Simulation summary

When a C atom (bonded to 2 H, O and C) of intact adsorbed EtOH on TiO<sub>2</sub>(001) (anatase, hydroxylated, terminal OH at 4.7 nm⁻²) (surface concentration Γ = 0.78 nm⁻²) is calculated with r2SCAN ΔSCF on r2SCAN+rVV10 geometries (remark: the real surface's full reconstruction is left out), the C 1s binding energy (referenced to the vacuum level of the adsorbate-free surface, calibrated to one measured line) is 292.30 eV.

When a complex of substitutional aluminum and chromium in an interstitial position in Si (charge +1, Cs but nearly C3v symmetry, atom: the defect's Al, with 4 Si and 1 Cr as neighbours) is calculated with RPBE at r2SCAN's lattice, the Einstein frequency along the stiffest axis (all other atoms fixed, 64-site supercell, single k-point) is 436 cm-1.